First-principles data

## TaNbO5 in Pm, Cl substituting for O (site 2 of 5), 10% Cl
PBEsol results
lattice parameter a: 3.816 Å
b: 3.960 Å
unit-cell parameter c: 6.893 Å
average distance from the impurity site to the 2 nearest atoms: 2.417 Å
ΔV$_{atom}$/V$_{atom}$: 1.725 %

## CdHgSeTe in P3m1
r²SCAN results
lattice parameter a: 4.505 Å
unit-cell parameter c: 7.363 Å

## Cu$_2$SO, atomically thin sheet
PBEsol results
lattice parameter a: 4.148 Å
mean NN distance: 2.119 Å
z$_{max}$ − z$_{min}$ of the atomic positions: 0.866 Å
average distance d$_{avg}$ from O to the 4 nearest atoms: 2.119 Å
average distance d$_{avg}$ from S to the 4 nearest atoms: 2.119 Å

## MgMnN$_2$ in I$\bar{4}$2d
PBEsol results
remark: doubtful
lattice parameter a: 4.510 Å
unit-cell parameter c: 8.653 Å
D$_{calc}$: 4.047 g/cm^3
mean NN distance: 1.864 Å
shortest nearest-neighbor distance: 1.789 Å

## Li$_4$Au$_2$GaPb in R3m, In$_{Pb}$ defect, substituted fraction x = 1/4
PBE results
lattice parameter a: 4.540 Å
unit-cell parameter c: 22.70 Å
average distance from the impurity site to the 14 nearest atoms: 3.012 Å
ΔV$_{atom}$/V$_{atom}$: -1.075 %

## GaAl3P2As2 in P1, Ge substituting for Al (next to 1 As and 3 P), 1 in 12
PBEsol results
lattice parameter a: 3.947 Å
b: 6.812 Å
unit-cell parameter c: 6.816 Å
average distance from the impurity site to the 4 nearest atoms: 2.426 Å
ΔV$_{atom}$/V$_{atom}$: 0.102 %

## TaSiC$_2$ in P3m1, Ga$_{Si}$ defect (site 3 of 3), substituted fraction x = 1/9
PBE results
lattice parameter a: 3.243 Å
unit-cell parameter c: 16.54 Å
average distance from the impurity site to the 4 nearest atoms: 2.102 Å
ΔV$_{atom}$/V$_{atom}$: 1.226 %

## MoSSe in P$\bar{3}$m1, Br$_{S}$ defect, substituted fraction x = 1/8
PBE+D3(BJ) results
lattice parameter a: 3.215 Å
unit-cell parameter c: 12.47 Å
average distance from the impurity site to the 3 nearest atoms: 2.606 Å
ΔV$_{atom}$/V$_{atom}$: 0.886 %

## TaNbP$_2$ in Cm, Ge$_{P}$ defect (site 1 of 6), 5.56% Ge substitution
PBEsol results
lattice parameter a: 15.07 Å
b: 3.316 Å
unit-cell parameter c: 10.01 Å
average distance from the impurity site to the 6 nearest atoms: 2.576 Å
ΔV$_{atom}$/V$_{atom}$: 0.577 %

## InAlAs2 in P1, Si substituting for In (site 2 of 3), 1 in 6
r²SCAN results
lattice parameter a: 4.160 Å
b: 6.764 Å
unit-cell parameter c: 10.88 Å
average distance from the impurity site to the 4 nearest atoms: 2.404 Å
ΔV$_{atom}$/V$_{atom}$: -1.754 %

## Hf$_3$TiC$_4$ in Cmmm, Nb$_{Hf}$ defect (site 2 of 2), 16.7% Nb substitution
PBE results
lattice parameter a: 6.452 Å
b: 9.121 Å
unit-cell parameter c: 3.232 Å
average distance from the impurity site to the 6 nearest atoms: 2.285 Å
ΔV$_{atom}$/V$_{atom}$: -1.560 %

## TiVS$_2$Se$_2$ in P3m1, Cl$_{S}$ defect (next to 3 Ti), 12.5% Cl substitution
PBE+D3(BJ) results
lattice parameter a: 3.293 Å
unit-cell parameter c: 12.09 Å
average distance from the impurity site to the 3 nearest atoms: 2.500 Å
ΔV$_{atom}$/V$_{atom}$: 0.438 %